When the 197Au Mössbauer effect in L21 TmAu₂In is calculated with DFT (r2SCAN), the electric quadrupole splitting at the gold nucleus is 0.00 mm/s.
When the 197Au Mössbauer effect in SrCaAgAu (space group F4̄3m) is calculated with DFT (r2SCAN), the electric quadrupole splitting at the gold nucleus is 0.00 mm/s.
When the 197Au Mössbauer effect in SrLaAuZn (space group F4̄3m) is calculated with DFT (r2SCAN), the electric quadrupole splitting at the gold nucleus is 0.00 mm/s.
When the 197Au Mössbauer effect in TiAuGa (space group F4̄3m) is calculated with DFT (r2SCAN), the electric quadrupole splitting at the gold nucleus is 0.00 mm/s.
When the 197Au Mössbauer effect in Heusler YbAu₂In is calculated with DFT (r2SCAN), the electric quadrupole splitting at the gold nucleus is 0.00 mm/s.
We ran DFT (r2SCAN) on the 197Au Mössbauer effect in ScNiAuZn (space group F4̄3m) and found that its electric quadrupole splitting at the gold nucleus is 0.00 mm/s.
We ran DFT (r2SCAN) on the 197Au Mössbauer spectrum of Cu4AuBi (space group F-43m) and found that its electric quadrupole splitting at the gold nucleus is 0.00 mm/s.
When the 197Au Mössbauer effect in NiCuAuZn (space group F4̄3m) is calculated with DFT (r2SCAN), the electric quadrupole splitting at the gold nucleus is 0.00 mm/s.
When the 197Au Mössbauer effect in CaYPdAu (space group F4̄3m) is calculated with DFT (r2SCAN), the electric quadrupole splitting at the gold nucleus is 0.00 mm/s.
When the 197Au Mössbauer spectrum of Cu2AgAu (space group Fm-3m) is calculated with DFT (r2SCAN), the electric quadrupole splitting at the gold nucleus is 0.00 mm/s.
When the 197Au Mössbauer effect in CsCl-type TmAu (space group Pm3̄m) is calculated with DFT (r2SCAN), the electric quadrupole splitting at the gold nucleus is 0.00 mm/s.
When the 197Au Mössbauer effect in Heusler Au₂ZrIn (space group Fm3̄m) is calculated with DFT (r2SCAN), the electric quadrupole splitting at the gold nucleus is 0.00 mm/s.